Calculated properties

InGaZnO4 in a low-density amorphous state at 5.24 g/cm³, O atom (bonded to 1 In, 1 Ga and 1 Zn; 3.39 Å from the defect) at an O vacancy (charge 0; the missing O was bonded to 1 In and 2 Zn; nearest metals Zn at 1.6 Å, In at 1.8 Å, Zn at 2.1 Å, Zn at 3.8 Å and In at 4.0 Å) by r2SCAN (remark: such values missed their lab check; a learned potential made the glass) -> oxygen-17 quadrupolar coupling C_Q 4.87 MHz, quadrupole asymmetry parameter η 0.73
diamond cubic Si (space group Fd-3m), N on Si's site next to interstitial C, charge -1, C1 symmetry, local vibrational mode: the 4th highest of 5 by r2SCAN -> harmonic vibrational frequency 633 cm^-1, ω_harm (¹²C → ¹³C at the defect's C) 614 cm^-1
amorphous SiO2 surface bearing 4.1 OH groups per nm², reaction O-[C3H9Si]* + Ru(EtCp)2 → O-Ru(EtCp)* + [C3H9Si]EtCp (Ru(EtCp)2 = bis(ethylcyclopentadienyl)ruthenium) at a full inhibitor layer of (dimethylamino)trimethylsilane (bound by SiMe3(NMe2) + H* → SiC3H9* + C2H7N; 2.8 per nm²), slab cell with a surface area of 1.45 nm² by optB88-vdW//r²SCAN+rVV10 (remark: not checked against measurements; from a constrained structure, not a true saddle; one patch of a glass that a learned potential made; the slab has a lower form) -> TS energy relative to separated reactants 3.86 eV, transition-state energy relative to the adsorbed state 4.73 eV
baddeleyite-type HfO2, Si_{Hf}–Sr_{Hf}, charge -2, C1 symmetry, local vibrational mode: the 2nd highest of 3 by r2SCAN -> squared amplitude of the normalised mass-weighted eigenvector on one O atom at a distance of 1.66 Å from the defect Si 0.38, squared amplitude of the normalised mass-weighted eigenvector on one O atom at a distance of 1.67 Å from the defect Si 0.28, fractional contribution of the defect's silicon atom to the kinetic energy of the mode 0.23
SiHBr3 adsorbed on the Mo(110) surface by rev-vdW-DF2 (remark: some starts fell apart, so it may be short-lived) -> ΔZPE of adsorption -0.03 eV, q_ads (Bader) -0.26 e, ΔΦ upon adsorption (1 adsorbate per 1.12 nm²) -0.95 eV, largest harmonic frequency of the adsorbed species 2094 cm^-1
Ru (space group P63/mmc), Pd_{Ru} by RPBE + defect scattering theory -> orientationally averaged specific residual resistivity (dilute limit) 2.23 μΩ cm per at.%
InMe3 adsorbed on hydroxylated anatase TiO2(001), with 4.7 terminal OH per nm², 0.78 intact molecules per nm² by ωB97M-V//r²SCAN+rVV10 (remark: not checked against measurements; the real surface's reconstruction is left out) -> adsorption energy E_ads (negative = exothermic) -0.97 eV
β-Si3N4 (space group P63/m), Ti_{Si}–Vac_{N}, charge state -1, at the N site with 3 Si neighbors at 1.73 Å by r2SCAN (remark: the vacancy's electrons may be shared out unevenly) -> mean Bader charge per atom for 2 N atoms lying 3.3 Å from the defect center -2.32 e, Bader charge of one N atom 3.4 Å from the defect center -2.30 e, mean Bader charge per atom for 2 Si atoms lying 3.5 Å from the defect center 3.08 e
alpha-Al2O3 (space group R-3c), Mg on Al's site next to a vacancy of O, in its lowest form at each charge by HSE06 (remark: the supercell may bias an open shell's anisotropy; not checked against measurements) -> P_min (q = 0), lowest principal value of the elastic dipole tensor P_ij (P > 0 for expansion) 3.7 eV, intermediate principal elastic dipole component, charge 0 (sign convention: positive = expansive) 5.0 eV, largest principal value of the elastic dipole tensor in charge state 0 (positive for lattice expansion) 8.2 eV
uncharged 180° domain wall in a CuInP2S6-type monolayer of CuInP2Se6, at +4% biaxial strain, started between two rows of mobile ions, two walls per 4 cells by PBEsol (remark: not checked against measurements; the wall may be at a saddle, and functionals differ widely) -> domain wall energy (negative if stripe domains are favored) -12.61 meV/Å, wall width (from the steepest gradient between rows) 5.7 Å, maximum polar displacement within a domain as a fraction of the single-domain value 1.04
surface reaction cyclo[CH2CH2CH2CH2CH2CH2](ads) → cyclo[CH2CH2CH2CH2CH2CH](ads) + H(ads) on Ir(111) by harmonic transition-state theory on optB88-vdW//rev-vdW-DF2 (remark: the same calculation in rev-vdW-DF2 missed its lab check on barriers) -> log10 of the forward rate constant in s⁻¹ at 200 °C 6.1, log10 of the forward rate constant in s⁻¹ at 300 °C 7.4, log10 of the forward rate constant in s⁻¹ at 400 °C 8.2, log10 k_b (s⁻¹ per site, unit coverages) at 300 °C 6.9, log10 of the reaction probability per incident gas molecule at 300 °C -1.1